Computed values

## pristine Ru(0001), tetrakis(dimethylamido)hafnium adsorbed on a full inhibitor layer of 3-hexyne (bound by hexyne → C6H9* + ½ H2; 3.2 per nm²), 1.57 nm² cell
transition-state theory on optB88-vdW//r²SCAN+rVV10 results
remark: not checked against measurements; with estimated vibrations
Arrhenius activation energy E_a,des for desorption of the intact molecule, T = 250 °C: 0.95 eV
log10 of the rate coefficient for molecular desorption in s⁻¹ at 150 °C: 7.7
log10 of the rate coefficient for molecular desorption in s⁻¹ at 250 °C: 9.9
log10 of the rate coefficient for molecular desorption in s⁻¹ at 350 °C: 11.4

## oxygen adatom layer on the silicon-terminated Mo5Si3(110) surface, 1.01 nm² cell
RPBE//rev-vdW-DF2 results
remark: not checked against measurements; the surface itself rearranges; at best metastable in rev-vdW-DF2
adlayer formation energy per adsorbate at 23.9/nm², with gas-phase O2 as the reference state: -2.73 eV

## CH(CH2CH3)CH2CH2CH2CH2 ring adsorbed on Ir(111)
detailed balance with unit sticking on optB88-vdW//rev-vdW-DF2 results
remark: the same calculation in rev-vdW-DF2 missed its lab check on binding energies
log10 k_des(200 °C) in s⁻¹: 6.6
log10 k_des(300 °C) in s⁻¹: 8.4
log10 k_des(400 °C) in s⁻¹: 9.7

## reaction NH* + O* → OH* + N* on Si-terminated C54-TiSi2(111)
harmonic transition-state theory on RPBE//rev-vdW-DF2 results
log10 of the site-normalized forward rate constant in s⁻¹ at unit coverages, 200 °C: 6.9
log10 of the site-normalized forward rate constant in s⁻¹ at unit coverages, 300 °C: 8.0
log10 of the site-normalized forward rate constant in s⁻¹ at unit coverages, 400 °C: 8.7
log10 of the reverse rate constant in s⁻¹ at 300 °C, per site at unit coverages: 10.9

## amorphous In-Ga oxide (In:Ga = 3:1), Ga atom (bonded to 4 O at 1.81 to 1.91 Å), defect-free, quenched sample 1
HSE06 on r²SCAN geometries results
remark: such values missed their lab check; a learned potential made the glass
NQCC C_Q for Ga-71: -14.9 MHz

## dipolar dissociation (DD) channel e⁻ + C2F3Cl → F⁻ + [CF2CCl]⁺ + e⁻ (gas phase), parent molecule: chlorotrifluoroethylene
ωB97M-V//ωB97X-D3(BJ) results
remark: not checked against measurements; a ground state's spin is unsure
thermochemical threshold at 0 K: 11.08 eV

## CH3N(C)CH(ads) → CH3NC(ads) + CH(ads) on Co(0001)
rev-vdW-DF2 results
remark: this method missed its lab check
intrinsic activation energy of the surface step, from the adsorbed reactant: 0.42 eV

## β-silicon nitride, Ti_Si defect, charge -1, spin 1/2, about Cs symmetry, nucleus: N with 2 Si at 1.67 to 1.68 Å and 1 Ti at 1.93 Å, 1.93 Å from the atom with the most spin, mean of 2 alike
r²SCAN on HSE06 geometries results
e²Qq/h (¹⁴N): 1.19 MHz
net spin within the atom's Voronoi cell: 0.017 electrons

## gaseous PO2Br, name: bromodioxophosphorus
binary-encounter-Bethe (BEB) theory on Hartree-Fock orbitals with an ωB97M-V threshold results
remark: not checked against measurements
electron-impact ionization rate constant (Maxwellian EEDF, T_e = 2 eV): 6.8e-17 m³/s
electron-impact ionization rate constant (Maxwellian EEDF, T_e = 3 eV): 8.2e-16 m³/s
electron-impact ionization rate constant (Maxwellian EEDF, T_e = 5 eV): 7.1e-15 m³/s
electron-impact ionization rate constant (Maxwellian EEDF, T_e = 10 eV): 4.6e-14 m³/s

## amorphous SiO2 surface bearing 4.1 OH groups per nm², reaction imidazole → N2C3H3* + H* (by N-H scission, opening one of the surface's Si-O bonds), 1.45 nm² cell
r²SCAN+rVV10 results
remark: one patch of a glass that a learned potential made; the slab has a lower form
length of the H-O bond created by the reaction, measured in the product: 0.96 Å
length of the N-Si bond created by the reaction, measured in the product: 1.74 Å

## a-InGaZnO (In:Ga:Zn = 3:1:1), O atom (neighbours In at 2.06 Å (which has 5 O), In at 2.09 Å (5 O), In at 2.15 Å (5 O)), defect-free, quenched sample 1
r²SCAN ΔSCF results
remark: not checked against measurements; a learned potential made the glass
E_B(O 1s) − ⟨E_B(O 1s, defect-free film)⟩: -0.06 eV

## neutral loss of MoH from rearranged gaseous MoHCl⁺ yielding Cl⁺
ωB97M-V//ωB97X-D3(BJ) results
remark: not checked against measurements
dissociation energy at 0 K: 8.89 eV